Computed values

formula; space group; case; theory; remark; result
tetragonal Ag₂In; I4₁/amd, no. 141; -; r²SCAN; -; "lattice constant a 4.215 Å; lattice constant c 25.57 Å; density 9.668 g/cm³; mean distance to the nearest neighbour 2.950 Å; shortest distance between two atoms 2.936 Å"
rhombohedral RbLi₂YCl₆; R-3, no. 148; (11-20) face, 6.5 Å thin film; r²SCAN; -; surface energy 0.23 J/m2
211 MAX phase Ti₂AlC; -; F-for-C substitution (FC), sublattice concentration 1/8; r²SCAN; -; density of states within about 0.4 eV of the Fermi level 0.432 states/eV per atom
hexagonal ditantalum nitride; P-31m, no. 162; Sr-for-Ta substitution (SrTa), sublattice concentration 1/18; r²SCAN+rVV10; doubtful: it includes the strain energy of another functional's geometry; substitution energy 3.58 eV
tetragonal NbVRu₂; P4/mmm, no. 123; (1 1 0) face, 6.2 Å thin film; GGA-PBEsol; -; density of states within about 0.2 eV of the Fermi level 0.991 states/eV per atom
rhombohedral MgCu₂Zn₄; R-3m, no. 166; -; GGA-PBEsol; without LO-TO splitting; highest zone-center phonon 312 cm-1
PtAu; Cmmm; (100) surface, 8.3 Å film; r²SCAN; -; surface energy 1.92 J/m2
α-triphosphorus pentanitride; C2/c, no. 15; Se-for-N substitution (SeN) (site 2 of 3), sublattice concentration 1/20; rMS-RPBEl; -; "net spin moment of the cell 0.999 μB; largest spin moment on one atom 0.174 μB"